Calculated properties

HISS predicts that an N dangling bond (backed by three Ga) with added OH near the interface of Al2O3 on GaN(0001) (1.3 Å deep in GaN, interface 2, N-face (000-1) GaN/Al2O3) (remark: one site in one model; shallow levels aren't counted; a lower structure may be missing; its depth differs with its charge) has a stable charge across the gap of GaN of 0.00 e.